Simulation summary

We ran HSE on the H interstitial adjacent to a missing In atom in bixbyite indium oxide (charge -1, spin 1/2, on the In site with 6 O at a mean 2.19 Å, about C1 symmetry, nucleus: In with 6 O at 2.06 to 2.29 Å, 2.29 Å from the atom with the most spin) (remark: this charge is never the stable one; the isotropic part lacks core polarization) and found that its isotropic hyperfine coupling constant a_iso for ¹¹⁵In is -53.8 MHz and its anisotropic ¹¹⁵In hyperfine interaction constant b (A∥ = a + 2b) is -2.07 MHz.
When Hf in place of Al at the 180° domain wall on (21-30) in wurtzite AlN (an IDB* with a kink every 2½ cells, whose step moves those kinks, at -2% biaxial strain across the polar axis, charge +1, one defect per 81 Å² of wall) is calculated with PBEsol on r²SCAN+rVV10 geometries (remark: not checked against measurements), the Eb of the pristine domain wall (same wall area) is 1.161 eV.
When a free pair of neutral iron and yttrium atoms (lowest-energy electronic solution found, head-on encounter, energy as ECM) is calculated with scalar-relativistic ωB97M-V (remark: not checked against measurements), the classical turning point at 1 eV is 1.750 Å, the classical turning point at 3 eV is 1.616 Å, the classical turning point at 10 eV is 1.418 Å, the classical turning point at 30 eV is 1.227 Å, the classical turning point at 100 eV is 0.998 Å and the classical turning point at 300 eV is 0.797 Å.
When perovskite SrTiO3 ((111) film clamped to the lattice of BaSnO3, space group Cc, pseudocubic axes a ≤ b ≤ c) is calculated with r²SCAN+rVV10 (remark: not checked against measurements; the cell is polar, so this may be a frozen ferroelectric's response; omits the quantum motion that keeps real SrTiO3 non-polar), the polarization P from ionic displacements and formal charges is 38.2 μC/cm².
When an O atom (neighbours Ga at 1.86 Å (which has 4 O), In at 2.04 Å (3 O), Zn at 2.06 Å (4 O); 2.55 Å from the defect) at an O vacancy holding one H (charge 0; as H on metal; the missing O was bonded to 2 In, 1 Ga and 1 Zn; nearest metals Ga at 1.8 Å, Zn at 1.8 Å, In at 2.3 Å, In at 3.5 Å and In at 3.6 Å) in a-InGaZnO₄ cooled at a rate of 270 × 10¹² K/s is calculated with r²SCAN (remark: not checked against measurements; a learned potential made the glass; this form is never the stable one in HSE06), the ¹⁷O isotropic hyperfine coupling constant is -43.1 MHz, the smallest-magnitude principal value of the ¹⁷O hyperfine tensor is -25.0 MHz, the ¹⁷O hyperfine tensor eigenvalue of second-largest magnitude is -25.6 MHz and the ¹⁷O hyperfine coupling Azz (largest-magnitude principal value) is -78.8 MHz.
When the gas-phase dissociative electron attachment e⁻ + Mo(CO)5(PF3) → Mo(CO)5⁻ + PF3 is calculated with r²SCAN-D4//ωB97X-D3(BJ) (remark: not checked against measurements), the Eth (thermochemical, 0 K) is -0.55 eV.
We ran GGA-PBEsol on boron nitride (BN) in F4̄3m and found that its onsite force constant Φii of the boron atom along any direction is 33.0 eV/Å².
We ran r²SCAN+rVV10 on an isolated Ni adatom on H-covered Ru(0001) (1 ML H, fcc sites) and found that its nearest-neighbor H distance at the saddle point of the minimum-barrier hop is 1.54 Å, its height h at the TS of the most favorable hop, above the top atom of the clean surface is 0.94 Å, its q_Bader at the saddle point of the easiest hop is 0.30 e and its absolute Hirshfeld spin moment of the adatom at the saddle point of the easiest hop is 0.65 μB.
We ran RPBE//r²SCAN+rVV10 on the etch step (*C)3SiH + H(g) → (*C)2SiH2 + *C• (H• breaking the Si-C back bond, from the Si side) on H-terminated 4H-SiC(0001) (one H per surface Si atom) (computational cell spanning 0.98 nm² in the surface plane) (remark: not checked against measurements; on the hexagonally stacked one of this polytype's two terraces) and found that its adsorption energy ΔE_ads of the unreacted species (more negative = more strongly bound) is 0.08 eV and its reaction energy from separated reactants to product is 0.60 eV.
When an O atom (bonded to 4 In and 1 Ga; to 3 In and 1 Ga without the defect; 3.42 Å from the defect) at interstitial H (charge -1; as H on metal; nearest metals Zn at 1.6 Å, Zn at 1.7 Å, In at 2.6 Å, In at 2.7 Å and In at 3.5 Å) in amorphous multicomponent oxide with In, Ga and Zn cations in a mole ratio of 3:1:1 is calculated with r²SCAN (remark: not checked against measurements; a learned potential made the glass; usually not the lowest form at this charge; includes a lasting rearrangement of the glass; without the cell's charged background, about 0.2 eV higher per unit of positive charge; with the core hole its sign may differ), the initial-state contribution to the O 1s binding energy shift from the average over O atoms in the defect-free film is -0.23 eV and the O 1s binding energy shift without final-state effects, relative to the same atom in the absence of the defect is -0.09 eV.
When a substrate-free layer, 1.34 nm thick, parallel to the (110) plane of molybdenum (Mo) in Im3̄m (6 ML thick) is calculated with RPBE on rescaled r²SCAN geometries (remark: this method missed its lab check on elements' work functions), the work function is 4.40 eV.
We ran harmonic transition-state theory on optB88-vdW//rev-vdW-DF2 on the reaction NH2* + O* → NH* + OH* on Si-terminated tetragonal WSi2(112) (remark: the same calculation in rev-vdW-DF2 missed its lab check on barriers) and found that its log10 of the reverse rate constant in s⁻¹ at 300 °C, per site at unit coverages is 3.6.
When an O vacancy with 2 N in place of 2 O beside it near the interface of amorphous HfO₂ on amorphous InGaZn₄O₇ (distance from interface 1 into the amorphous InGaZn₄O₇: 0.6 Å) is calculated with HSE (remark: one site in one model; a nearby site is lower; a lower state of another sort isn't counted; includes a wider rearrangement of the stack; a lower structure may be missing; the defect moves or rebonds away from this site; not checked against measurements), the reaction energy for passivation with N₂ and O₂ molecules as sources and sinks of atoms (negative if exothermic), EF at mid-gap of amorphous InGaZn₄O₇ is 6.51 eV.
We ran r²SCAN+rVV10 on cubic rocksalt (B1) ZnO with 4.17% strontium substitution on the cation sublattice (cell and ions relaxed to zero stress, single Zn₄₆Sr₂O₄₈ SQS cell) and found that its effective coordination number of zinc is 5.9, its average bond length of Zn is 2.133 Å, its effective coordination number of strontium is 6.0, its average bond length of Sr is 2.349 Å, its effective coordination number of oxygen is 5.8 and its average bond length of O is 2.138 Å.
We ran HSE on a vacant Ge site near the interface between a pseudomorphic Si₀.₅Ge₀.₅ layer and its Si(001) substrate (distance into Si₀.₅Ge₀.₅ from interface 1: 4.9 Å, first coordination shell of 2 Ge and 2 Si) (remark: one site in one model; this method missed its lab check) and found that its isotropic HFCC (29Si) of the atom with the largest spin population, charge state -1 is -405.7 MHz.
We ran RPBE on r²SCAN geometries on an P atom inserted into amorphous Ti₃₇Al₂₇C₃₆ (relaxation started from the biggest holes in the network, averaged over sites) (remark: not checked against measurements; a learned potential made the glass) and found that its solution energy relative to bulk P is -0.44 eV.
We ran r²SCAN on an In atom (bonded to 6 O at 2.09 to 2.25 Å) in amorphous multicomponent oxide with In, Ga and Zn cations in a mole ratio of 4:1:1 (no defects, quench #1) (remark: such values missed their lab check, which had only other elements; a learned potential made the glass) and found that its C_Q (e²qQ/h) of ¹¹⁵In is -166 MHz and its asymmetry parameter of the nuclear quadrupole interaction is 0.41.
We ran rev-vdW-DF2 on the reaction Ni(EtCp)* → Ni* + (EtCp)* on Si-terminated NiSi2(111) (remark: this method missed its lab check) and found that its activation barrier relative to the adsorbed reactant is 0.70 eV.
When the gas-phase reaction CH3NHCCH → CH3NCCH + H is calculated with ωB97M-V//PBE0-D3(BJ) (remark: not checked against measurements), the enthalpy of reaction at 298 K is 348.5 kJ/mol.
We ran LAK on r²SCAN geometries on an O atom (bonded to 2 Ga and 1 Zn at 1.82 to 1.98 Å) in amorphous multicomponent oxide with In, Ga and Zn cations in a mole ratio of 2:1:2 (no defects, quench #2) (remark: such values missed their lab check; a learned potential made the glass) and found that its ¹⁷O NMR quadrupolar coupling parameter C_Q is 4.50 MHz.
We ran rev-vdW-DF2//r²SCAN+rVV10 on aniline adsorbed on GaN(0001), with NH2 on three in four of the top Ga atoms and NH3 on the rest (coverage 0.95 × 10¹⁴ cm⁻², molecular state) (remark: not checked against measurements; the slab has an unscreened polarization field) and found that its E_ads (negative for stable adsorption) is -0.56 eV.
When Mo(C₆H₆)₂ adsorbed on an amorphous SiO₂ surface with 2.1 –OTMS and 2.1 OH per nm² (coverage 0.69 × 10¹⁴ cm⁻², molecular state) is calculated with rev-vdW-DF2//r²SCAN+rVV10 (remark: not checked against measurements; one small patch, and a learned potential made the glass; the surface is metastable, as it has a lower form), the E_ads (negative for stable adsorption) is -0.74 eV.
We ran RPBE//rev-vdW-DF2 on the reaction C2H4* → 2 CH2* on Si/Ti-terminated C54-TiSi2(131) (axes a < b < c) and found that its activation barrier relative to the adsorbed reactant is 1.51 eV and its ETS relative to the gas-phase reactant is 0.86 eV.
When a Cl atom occupying an O lattice site in m-zirconia (site symmetry label 4e, neighbours 3 Zr and 1 O, mean separation 2.21 Å, best-case growth environment, elemental-referenced chemical potentials of -2.74 eV (Cl) and -5.42 eV (O)) is calculated with r²SCAN with HSE06 band edges + a polaron self-interaction correction (remark: not converged with the cell's size; not checked against measurements), the defect formation energy at the valence band maximum (q = 0) is 2.83 eV.